DFT results

compound  space group  system  method  result
tetragonal BaFe2PbO6  P4/mmm  -  r2SCAN  density of states within about 0.2 eV of the Fermi level 0.143 states/eV per atom; spin polarisation near the Fermi level 64.49 %; largest spin moment on one atom 3.417 μB
monoclinic SnMoS4  P2/m  -  vdW-DF  density of states within about 0.2 eV of the Fermi level 0.366 states/eV per atom
Sr2HfRuO6  I4/m  +2% biaxial strain in the (100) plane  RPBE  density of states within about 0.2 eV of the Fermi level 0.299 states/eV per atom; spin polarisation near the Fermi level -99.52 %; largest spin moment on one atom 1.377 μB; energy relative to the unstrained cell 9.141 meV/atom; mean in-plane stress, positive in tension 5.266 GPa
rhombohedral Ni2STe  R3m  ε_biax = -3.6% in the (0001) plane, all other strains zero  PBE+D3(BJ)  density of states within about 0.2 eV of the Fermi level 0.531 states/eV per atom; mean Fermi velocity 5.924 10⁵ m/s; energy relative to the unstrained cell 33.15 meV/atom; mean in-plane stress, positive in tension -9.146 GPa